Computed values

| formula | space group | case | theory | remark | result |
|---|---|---|---|---|---|
| cubic Y2O3 | - | (Si_Y–Ge_Y) defect complex, charge +1, spin 1/2, on the Y site with 6 O at a mean 2.28 Å and the Y site with 6 O at a mean 2.28 Å, about C1 symmetry, nucleus: O with 3 Y at 2.17 to 2.24 Å, 2.59 Å from the atom with the most spin, the higher in isotropic coupling's size of 2 such | PBEsol on HSE06 geometries | this charge is never the stable one | isotropic ¹⁷O hyperfine constant A_iso -38.4 MHz; anisotropic ¹⁷O hyperfine coupling constant b (A∥ = a + 2b) -10.8 MHz; nuclear quadrupole coupling constant of ¹⁷O -2.19 MHz; N↑ − N↓ in the atom's Voronoi cell 0.087 electrons |
| monoclinic HfO2 | #14 | (H_i–W_Hf) defect complex, charge -1, spin 1, about C1 symmetry, nucleus: O with 1 W at 2.01 Å and 2 Hf at 2.01 to 2.08 Å, 2.01 Å from the atom with the most spin | PBEsol on HSE06 geometries | - | isotropic ¹⁷O hyperfine constant A_iso -0.24 MHz; anisotropic ¹⁷O hyperfine coupling constant b (A∥ = a + 2b) 2.65 MHz; nuclear quadrupole coupling constant of ¹⁷O -1.85 MHz; N↑ − N↓ in the atom's Voronoi cell 0.099 electrons |
| β-Ga2O3 | - | Fe_Ga center, charge -1, spin 2, on the Ga site with 6 O at a mean 2.00 Å, about Cs symmetry, nucleus: O with 3 Ga at 1.84 to 2.04 Å and 1 Fe at 2.10 Å, 2.1 Å from the atom with the most spin, mean of 3 alike | PBEsol on HSE06 geometries | - | isotropic ¹⁷O hyperfine constant A_iso -8.62 MHz; anisotropic ¹⁷O hyperfine coupling constant b (A∥ = a + 2b) -2.30 MHz; N↑ − N↓ in the atom's Voronoi cell 0.056 electrons |
| wurtzite AlN with Zn on 16.7% of the cation sites and Si on 16.7% of the cation sites | - | (0001) film at +1% biaxial strain, one quasi-random Al32Zn8Si8N48 cell, uniform polarization reversal through the layered hexagonal structure | r²SCAN+rVV10 | this method missed its lab check; real films switch at far lower fields | forward-switching intrinsic Ec, from the steepest gradient of the energy–polarization path 38.4 MV/cm; intrinsic coercive field from max. dE/dP along the path, backward switching 38.4 MV/cm |